Simulation summary

1. Cu2CeP2 [I4/mmm, tetragonal]: DFT (PBE) formation energy per atom -0.74 eV per atom